[MACE-MPA-0 (machine-learned potential)] GaBSb2 [R3m], (11-20) surface, 6.1 Å film: surface energy σ = 0.25 J/m^2
[GGA-PBEsol] wurtzite InP [P63mc], (11-20) surface, 8.4 Å film (remark: doubtful: it includes the strain energy of another functional's geometry): surface energy σ = 0.59 J/m^2 [experiment: InP (F-43m): surface energy 0.86 J/m² ((110) face, fracture surface energy)]